DFT results

According to HSE, the (110) surface of Sr3Cu4Al2 in C2/m (8.0 Å film) has a theoretical band gap of 0.00 eV. According to r²SCAN, the (1 0 0) CN2Na2 surface in C2/m, monoclinic (9.5 Å film) has a theoretical band gap of 2.90 eV. At the GGA-PBEsol level, Co6Mn5Si in Immm, orthorhombic shows a theoretical band gap of 0.00 eV. At the GGA-PBEsol level, the (1 0 0) CrCuO3SSr2 surface in P4/nmm, tetragonal (9.7 Å film) (remark: doubtful: the gap is so narrow that the bands may be crossed or inverted) shows a theoretical band gap of 0.08 eV. At the HISS level, NTiZr in Pmmn, orthorhombic shows a theoretical band gap of 0.00 eV. At the GGA-PBEsol level, the (11-20) GaNiTa surface in P-6m2, hexagonal (10.3 Å film) shows a theoretical band gap of 0.00 eV. At the HSE level, the (1 1 0) BaCa8Sr4 surface in C2/m, monoclinic (10.3 Å film) shows a theoretical band gap of 0.00 eV. According to HSE, a (10-11) film of AlP3 (about 10 Å thick, with Ga for the outermost Al) has a theoretical band gap of 0.51 eV. At the HSEsol level, the (1 0 0) Mg4Sn3 surface in Immm, orthorhombic (6.5 Å film) shows a theoretical band gap of 0.00 eV. According to HSE, the (11-20) surface of BaSrPt in P3m1 (4.4 Å film) (remark: doubtful: the gap is so narrow that the bands may be crossed or inverted) has a theoretical band gap of 0.10 eV. According to HISS, the (0 0 1) AuKS3 surface in C2/c, monoclinic (10.3 Å film) has a theoretical band gap of 3.31 eV. At the HSE level, the (1 1 0) CuRh3Sc4 surface in P4/mmm, tetragonal (9.0 Å film) shows a theoretical band gap of 0.00 eV. According to HISS, the (1 1 0) L21 Cu2GaSc surface (6.5 Å film) has a theoretical band gap of 0.00 eV. At the HSE level, the (1 1 0) BiIn2Sb surface in I-42d, tetragonal (7.0 Å film) shows a theoretical band gap of 0.57 eV. At the HSE level, As2IrLa in R-3m, rhombohedral shows a theoretical band gap of 0.00 eV. At the HSE level, the (1 0 0) HfNiSi2 surface in P4/nmm, tetragonal (7.3 Å film) shows a theoretical band gap of 0.00 eV.